PET-OMat-S (machine-learned potential) run on FeS₈Ti₄ (F4̄3m) finished: lowest optical phonon at the zone centre (negative if imaginary) = 43.63 cm⁻¹